Calculated properties

## (110) MnCo₂Ga₃ surface (#123), 5.9 Å thick layer
DFT-HSE06 results
net moment: 1.18 μB/atom

## (100) SrFeB surface (#129), 3.7 Å thick layer
DFT-HSE06 results
remark: doubtful
net moment: 0.56 μB/atom

## (110) MnAgAl₂ surface (#123), 3.9 Å thick layer
MS-B86bl results
net moment: 0.85 μB/atom

## (110) PdCrO₄ surface (#109), 4.5 Å thick layer
DFT (LDA) results
net moment: 0.00 μB/atom

## (101) FeBi₂ surface (#140), 6.5 Å thick layer
DFT-r2SCAN results
net moment: 0.96 μB/atom

## (110) ScHfCuGa surface (#216), 9.2 Å thick layer
rMS-RPBEl results
net moment: 0.00 μB/atom

## (110) FePt₄ surface (#87), 13.0 Å thick layer
TASK results
net moment: 1.03 μB/atom

## Fe2Co2Al7 (C2/m)
DFT-PBEsol results
net moment: 0.18 μB/atom